Computed values

crystal	space group	case	functional	remark	result
Ta2NbMoSe8	P-6m2, no. 187	Bi dopant on a Ta site, 25% Bi-doped	r2SCAN+rVV10	-	unit-cell parameter a 3.445 Å; unit-cell parameter c 26.28 Å; doped-site bond distance d_avg, averaged over the 6 nearest neighbours 2.861 Å; change in average atomic volume 2.593 %
Ge9Si5	Cm	-	r2SCAN	-	unit-cell parameter a 6.835 Å; b-axis lattice constant 3.946 Å; unit-cell parameter c 22.66 Å
Fe2SnBiO6	R3, no. 146	Ir dopant on a Fe site (3-fold site), 1 of 8 replaced	r2SCAN	not the ground state	unit-cell parameter a 5.454 Å; unit-cell parameter c 14.30 Å; doped-site bond distance d_avg, averaged over the 3 nearest neighbours 2.029 Å; change in average atomic volume 0.425 %
Sn2S3Te	Pm, no. 6	Ge dopant on a Sn site (site 2 of 4), 1 of 8 replaced	r2SCAN+D3(BJ)	-	unit-cell parameter a 6.491 Å; b-axis lattice constant 3.717 Å; unit-cell parameter c 12.48 Å; doped-site bond distance d_avg, averaged over the 6 nearest neighbours 2.503 Å; change in average atomic volume -2.256 %
Pb3SnS4	Pm, no. 6	Sb dopant on a Sn site, 1 of 4 replaced	rVV10	-	unit-cell parameter a 6.019 Å; b-axis lattice constant 4.230 Å; unit-cell parameter c 8.515 Å; doped-site bond distance d_avg, averaged over the 6 nearest neighbours 2.928 Å; change in average atomic volume 0.055 %
CoCu7	P2/m, no. 10	Ni dopant on a Cu site (site 4 of 5), 1 of 28 replaced	r2SCAN	-	unit-cell parameter a 4.383 Å; b-axis lattice constant 2.519 Å; unit-cell parameter c 8.393 Å; doped-site bond distance d_avg, averaged over the 12 nearest neighbours 2.517 Å; change in average atomic volume -0.493 %
InSiTe3	P-31m, no. 162	-	r2SCAN+rVV10	-	unit-cell parameter a 7.084 Å; unit-cell parameter c 7.226 Å; crystal density 5.559 g/cm³; average nearest-neighbor distance 2.572 Å; average distance from Si to its 4 nearest neighbors 2.461 Å
MnFe2Si	Fm-3m, no. 225	Co dopant on a Si site, 1 of 8 replaced	PBEsol	-	unit-cell parameter a 5.522 Å; doped-site bond distance d_avg, averaged over the 8 nearest neighbours 2.410 Å; change in average atomic volume 0.100 %
Pt3Al	P4/mbm	Ga substituting for Pt (site 2 of 3), 1 in 24	r2SCAN	-	unit-cell parameter a 5.459 Å; unit-cell parameter c 7.910 Å; doped-site bond distance d_avg, averaged over the 13 nearest neighbours 2.802 Å; change in average atomic volume -0.100 %
BaRhAl6	P4/mmm, no. 123	-	r2SCAN	-	unit-cell parameter a 4.368 Å; unit-cell parameter c 8.588 Å
La2PtSe	R-3m	-	r2SCAN	-	unit-cell parameter a 4.215 Å; unit-cell parameter c 22.35 Å; crystal density 7.994 g/cm³; average nearest-neighbor distance 3.020 Å; smallest interatomic separation 2.974 Å
GaAlP2	P3m1	Pb substituting for Al (site 3 of 4), 1 in 16	r2SCAN	-	unit-cell parameter a 3.871 Å; unit-cell parameter c 25.50 Å; doped-site bond distance d_avg, averaged over the 4 nearest neighbours 2.631 Å; change in average atomic volume 1.284 %
PdNiGe	P4/nmm, no. 129	Mg dopant on a Ni site, 1 of 8 replaced	r2SCAN	-	unit-cell parameter a 3.651 Å; unit-cell parameter c 6.240 Å; doped-site bond distance d_avg, averaged over the 8 nearest neighbours 2.574 Å; change in average atomic volume 2.701 %
GaB2P3	Cm, no. 8	-	r2SCAN	-	unit-cell parameter a 17.83 Å; b-axis lattice constant 3.389 Å; unit-cell parameter c 5.704 Å
α-MoO3	-	As dopant on a Mo site, 25% As-doped	r2SCAN+rVV10	-	unit-cell parameter a 13.50 Å; b-axis lattice constant 3.660 Å; unit-cell parameter c 3.917 Å; doped-site bond distance d_avg, averaged over the 4 nearest neighbours 1.800 Å; change in average atomic volume -2.247 %
Au2Ag3In2	C2/m, no. 12	Cu dopant on an Ag site (next to 5 Ag, 4 Au and 3 In), 1 of 12 replaced	r2SCAN	-	unit-cell parameter a 9.723 Å; b-axis lattice constant 3.861 Å; unit-cell parameter c 7.006 Å; doped-site bond distance d_avg, averaged over the 12 nearest neighbours 2.918 Å; change in average atomic volume -0.882 %
ScPd2Zn3	P6/mmm, no. 191	Au dopant on a Zn site, 1 of 18 replaced	r2SCAN	-	unit-cell parameter a 5.082 Å; unit-cell parameter c 4.325 Å; doped-site bond distance d_avg, averaged over the 8 nearest neighbours 2.653 Å; change in average atomic volume 0.909 %
Hf3TiBi2P2	P3m1, no. 156	O dopant on a P site (next to 3 Hf and 3 Ti), 25% O-doped	r2SCAN	-	unit-cell parameter a 3.732 Å; unit-cell parameter c 13.15 Å; doped-site bond distance d_avg, averaged over the 6 nearest neighbours 2.363 Å; change in average atomic volume -3.938 %
CsCuBi2S4	P21/m	Te substituting for S (next to 4 Bi), 1 in 16	HSE06	doubtful: the cells may differ in a second way, such as a distortion that only some of them made, so their differences needn't come from the stated change	unit-cell parameter a 4.166 Å; b-axis lattice constant 14.43 Å; unit-cell parameter c 7.510 Å; change in average atomic volume 3.644 %
Hf3Zr2Ge3	P6_3/mcm, no. 193	Ti dopant on a Zr site, 1 of 8 replaced	r2SCAN	-	unit-cell parameter a 7.985 Å; unit-cell parameter c 5.534 Å; doped-site bond distance d_avg, averaged over the 8 nearest neighbours 2.772 Å; change in average atomic volume -1.096 %
Ta2W3S5Se5	Cm, no. 8	P dopant on a Se site (site 1 of 5), 1 of 15 replaced	r2SCAN+D3(BJ)	-	unit-cell parameter a 12.67 Å; b-axis lattice constant 3.299 Å; unit-cell parameter c 14.81 Å; doped-site bond distance d_avg, averaged over the 3 nearest neighbours 2.425 Å; change in average atomic volume -0.723 %
Ti2Ge	I4/mcm, no. 140	-	r2SCAN	-	unit-cell parameter a 6.183 Å; unit-cell parameter c 5.066 Å
Ti5Sn3	P6_3/mcm, no. 193	Sc dopant on a Ti site (15-fold site), 1 of 20 replaced	PBEsol	-	unit-cell parameter a 7.985 Å; unit-cell parameter c 5.397 Å; doped-site bond distance d_avg, averaged over the 15 nearest neighbours 3.222 Å; change in average atomic volume 0.896 %
MgYAu2	Fm-3m, no. 225	Ni dopant on an Au site, 1 of 16 replaced	r2SCAN	-	unit-cell parameter a 6.873 Å; doped-site bond distance d_avg, averaged over the 8 nearest neighbours 2.923 Å; change in average atomic volume -0.977 %